First-principles data

We ran r2SCAN on ordered Cd<sub>0.8</sub>Zn<sub>0.2</sub>Se (R3m, no. 160) and found that its bulk modulus is 53 GPa.
We ran G0W0 from r²SCAN on Ag2AlBS4 (I-4) and found that its complexity factor of the electrons by G0W0 is 0.9, its assured complexity factor of the electrons by G0W0 is 0.9 and its assured density-of-states mass of the electrons by G0W0 is 0.24 mₑ.
When KNi<sub>4</sub>P<sub>2</sub> (potassium nickel phosphide) (Cmmm, no. 65) is calculated with r2SCAN, the volume is 15.7 Å³/atom.
We ran r2SCAN on CuHg2AlS4 (I-4) and found that its electronic permittivity by r2SCAN is 8.45.
We ran r2SCAN on the Li-Sn compound Li<sub>4</sub>Sn<sub>3</sub> (Immm, no. 71) and found that its resistivity at 300 K is 15.8 μΩ cm.
We ran r²SCAN+rVV10 on the (104) surface plane of Sc-Ir-In compound Sc<sub>4</sub>IrIn<sub>3</sub> (P4/mmm, no. 123) and found that its surface energy is 1.35 J/m2.
When HgBeS<sub>2</sub> (mercury beryllium sulfide) (I-42d, no. 122) is calculated with DD-RSH-CAM with spin-orbit coupling, the computed excess of the least direct gap over the band gap by DD-RSH-CAM is 0.00 eV.
We ran PBEsol on Sr2NbO4 (I4/mmm) and found that its density is 5.50 g/cm³, its energy above competing phases is 27 meV/atom and its states at Fermi level is 0.36 per eV per atom.